crystal; symmetry; case; theory; result
Mg3TaIr4; Im-3m; -; r2SCAN; "shear elastic modulus 106 GPa; elastic modulus 271 GPa"
LiMgAg3; P21/m; (20-1) surface; r2SCAN; surface energy σ 0.86 J/m²